Computed values

Calculations on cubic MgHg3Se4 (space group P-43m, No. 215) with the study of doping limits (r²SCAN+rVV10, against HSE06's band edges) yield an n-type Fermi-level limit below EC of -0.57 eV and a p-type pinning energy relative to the VBM of 0.08 eV.
Calculations on GeW2Se4S (space group P3m1) with the study of doping limits (r²SCAN+rVV10, against HSE06's band edges) yield an n-type Fermi-level limit below EC of 0.41 eV.
Calculations on Cu2GeS3 (space group Imm2) with the study of doping limits (r²SCAN, against HSE06's band edges) yield an n-type Fermi-level limit below EC of -0.12 eV and a p-type pinning energy relative to the VBM of -0.51 eV.
With the study of doping limits (r²SCAN, against HSE06's band edges), we obtain for beta-silicon nitride (space group P63/m, No. 176) an n-type Fermi-level limit below EC of 0.48 eV and a p-type pinning energy relative to the VBM of -0.98 eV.
With the study of doping limits (r²SCAN, against HSE06's band edges), we obtain for monoclinic CdIn3GeN5 (space group P21, No. 4) an n-type Fermi-level limit below EC of -1.77 eV and a p-type pinning energy relative to the VBM of 2.14 eV.
Calculations on monoclinic LaNb7O12 (space group P21/c, No. 14) with the study of doping limits (r²SCAN, against HSE06's band edges) yield an n-type Fermi-level limit below EC of 0.02 eV.
Calculations on monoclinic BaGa4O7 (space group C2/c, No. 15) with the study of doping limits (r²SCAN, against HSE06's band edges) yield an n-type Fermi-level limit below EC of -0.22 eV.
Calculations on Na4CaWN4 (space group Cm) with the study of doping limits (r²SCAN, against HSE06's band edges) yield an n-type Fermi-level limit below EC of 0.30 eV.
With the study of doping limits (r²SCAN, against HSE06's band edges), we obtain for orthorhombic Cs2NdTbTe4 (space group Pmma, No. 51) an n-type Fermi-level limit below EC of -0.95 eV and a p-type pinning energy relative to the VBM of -0.41 eV.
Calculations on cation-ordered rock salt lithium orthoniobate with the study of doping limits (r²SCAN, against HSE06's band edges) yield an n-type Fermi-level limit below EC of 0.16 eV and a p-type pinning energy relative to the VBM of 1.36 eV.
Calculations on α-silver metavanadate (space group C2/c, No. 15) with the study of doping limits (r²SCAN, against HSE06's band edges) yield an n-type Fermi-level limit below EC of 1.22 eV.
Calculations on W2TeSe3 (space group P63/mmc) with the study of doping limits (r²SCAN+rVV10, against HSE06's band edges) yield an n-type Fermi-level limit below EC of -0.33 eV.